[r2SCAN] CrMn12Ni3Si26 in P1: calculated Eg = 0.43 eV
[r2SCAN] BiIn3Tl2Ba5 in #187: calculated Eg = 0.00 eV
[r2SCAN+rVV10] Ba3SrIrPt3 in P63/mmc: calculated Eg = 0.00 eV
[DD-RSH-CAM with spin-orbit coupling] As2O3 in Pc: calculated Eg = 6.09 eV [measured: As2O3 (monoclinic, P21/c): band gap = 4.0 eV]
[GW (G0W0@r2SCAN)] K2CdTe2 in Immm, start: r²SCAN: calculated Eg = 1.61 eV
[r2SCAN] Mo3KS3 in #176: calculated Eg = 0.00 eV
[G0W0 with spin-orbit coupling] paraelectric antimony sulfide iodide in #62: calculated Eg = 2.27 eV [measured: optical gap = 1.95 eV (paraelectric, 300 K, optical absorption edge)]
[DD-r2SCANH with spin-orbit coupling] vacancy-ordered double perovskite cesium hexabromohafnate: calculated Eg = 5.61 eV
[an optimally tuned hybrid] Mg7H12F2 in #8: calculated Eg = 8.04 eV
[r2SCAN+rVV10] In2Tl2Te3 in #166: calculated Eg = 0.00 eV
[HSE06] BeMgAs4 in #22: calculated Eg = 1.44 eV
[HSE06] Sr2GeS4 in #11: calculated Eg = 3.41 eV
[HSE06] LiKTe in #129: calculated Eg = 3.36 eV
[HSE06] Rb2TaNbN4 in I-4: calculated Eg = 3.18 eV
[r2SCAN] BaNi2Sb2 in I4/mmm: calculated Eg = 0.00 eV
[HSE06] Cs2IrBr6 in Fm-3m: calculated Eg = 1.10 eV
[HSE06] NiScAs in #216: calculated Eg = 0.72 eV
[HSE06] Na2SiH6 in P-3m1: calculated Eg = 1.88 eV
[rev-vdW-DF2] Sn5Sb4Te3 in #156: calculated Eg = 0.00 eV
[r2SCAN] TaLa2ON3 in #107: calculated Eg = 0.97 eV
[r2SCAN] cubic sodium tantalum oxide in #221: calculated Eg = 2.79 eV [measured: NaTaO3 (orthorhombic perovskite, Pnma): band gap = 4.0 eV]
[HSE06] CsCuCd2Se3 in Ama2: calculated Eg = 0.74 eV
[HSE06] Ba2O in Ibam: calculated Eg = 0.00 eV
[HSE06] Mg2ZnBN3 in P-6m2: calculated Eg = 2.10 eV
[HSE06] PbPdF8 in P-1: calculated Eg = 3.83 eV
[r2SCANh] PbTeO3 (lead(II) tellurite) in #160: calculated Eg = 2.67 eV
[r2SCAN+rVV10] Ga2NaKH8 in #166: calculated Eg = 4.84 eV
[r2SCAN] Li2Ti2ON2 in R-3m: calculated Eg = 0.00 eV
[r2SCAN+rVV10] Na2POS2 in #12: calculated Eg = 3.54 eV
[HSE06] Zn3BeTe4 in I-42m: calculated Eg = 2.79 eV
[r2SCAN] Cu2NiBa9Si15 in #189: calculated Eg = 0.00 eV
[HSE06] Rb2BeSe2 in Ibam: calculated Eg = 3.48 eV